DFT results

| Formula | Case | Theory | Remark | E_bind(H) referenced to H interstitial 4.8 Å deep in GaN, EF at valence-band maximum of GaN, positive for binding [eV] | Binding energy of H (positive for bound) referenced to the H interstitial 4.8 Å deep in GaN, EF at midgap of GaN [eV] | ΔEb (positive if bound) with respect to H_i 4.8 Å deep in the GaN, EF = E_CBM(GaN) [eV] |
|---|---|---|---|---|---|---|
| C on N's site with added H near the interface of SiO2 on the polar faces of GaN | 3.9 Å into the GaN from interface 1, the Ga face, (0001), of GaN against SiO2 | hybrid DFT (HSE06) | one site in one model; not checked against measurements | 0.31 | 1.31 | 0.55 |